Simulation summary

Crystal, Space group, Case, Functional, Remark, Result
(11-20) GaInNSb surface, R3m, slab thickness = 5.8 Å, vdW-DF-C09, doubtful: it includes the strain energy of another functional's geometry, E_surf 0.6 J/m^2
β-germanium nitride, P6_3/m, -, r²SCAN, -, atomic volume 12 Å³/atom
lithium niobate-type FeTiO3, -, "Pb_Ti defect, substitution level 1/8", PBE, -, calculated largest E_g near the Fermi energy 0.657 eV; calculated highest occupied to lowest unoccupied eigenvalue gap 0.000 eV
Ge3C, P3m1, "V_C⁰ defect, 36-atom host supercell, Ge-rich regime", PBE+D3, doubtful: it includes the strain energy of another functional's geometry, E_form -0.7 eV
Ni, Fm-3m, "(111) surface, 10.0 Å film", PBE, -, density of states within about 0.2 eV of the Fermi energy 1.684 states/eV per atom; spin polarisation near the Fermi level -79.85 %; maximum site-projected spin moment 0.700 μB
Ti4O5, I4/m, -, PBE, -, density of states within about 0.2 eV of the Fermi energy 0.447 states/eV per atom
TiWO4, Imm2, -, r²SCAN, doubtful: it includes the strain energy of another functional's geometry, formation energy per atom -2.5 eV/atom
(001) scheelite-type lead tungstate surface, -, slab thickness = 14.9 Å, PBE0@PBE, -, valence band maximum below the vacuum level 8.2 eV
(110) L10 NiFe surface, -, slab thickness = 5.2 Å, MACE-MPA-0 (machine-learned potential), -, E_surf 2.4 J/m^2
ordered Cd0.5Hg0.5Te, P-4m2, -, PBEsol+D3, -, calculated VBM–CBM gap 0.0 eV
(10-10) wurtzite zinc sulfide surface, P6_3mc, slab thickness = 6.7 Å, PBE, -, average nearest-neighbour interatomic distance 2.272 Å; extent of the slab's atomic coordinates along the surface normal 4.798 Å; closest atom–atom distance 2.232 Å
(11-20) ordered Mg0.5Zn0.5O surface, P-6m2, slab thickness = 3.5 Å, PBE, -, average nearest-neighbour interatomic distance 1.947 Å; extent of the slab's atomic coordinates along the surface normal 2.119 Å; closest atom–atom distance 1.934 Å
LaBa2PO6, Fm-3m, -, PBEsol, -, average ε_∞ 4.596; isotropically averaged refractive index n(λ → ∞) 2.144; Δn (n_e − n_o) 0.000
(100) SnNiAg2 surface, Pmn2_1, slab thickness = 4.6 Å, SevenNet-l3i5 (machine-learned potential), -, E_surf 0.8 J/m^2
GaTlGe2Te2, R3m, "ultrathin sheet, layer number N = 1", LDA, -, formation energy per atom -0.1 eV/atom
fcc lanthanum, -, "Cd_La defect, substitution level 1/27", r²SCAN, -, density of states within about 0.4 eV of the Fermi energy 1.570 states/eV per atom